Calculations on a 2D sheet of NbMn2S6 with GGA-PBEsol yield a work function of 5.6 eV.